First-principles data

formula, symmetry, system, method, remark, result
HfO2, Pca21, "Ta on Hf's site next to interstitial H, charge -1, C1 symmetry, local vibrational mode: the 2nd highest of 3", r2SCAN, -, harmonic frequency shift on replacing the defect's hydrogen with deuterium -415.9 cm⁻¹; harmonic H/D frequency ratio with the defect's H replaced by D 1.395
wurtzite gallium mononitride, "P6_3mc, No. 186", "complex of a B-for-Ga substitution and a Mn-for-Ga substitution (BGa–MnGa), charge +2, Cs symmetry, local vibrational mode: the 6th highest of 8 found about its light atoms, in a phonon gap", r2SCAN, "its lab check passed, but had no case like this", harmonic vibrational frequency shift on substituting ¹⁰B for the defect's ¹¹B 5.2 cm⁻¹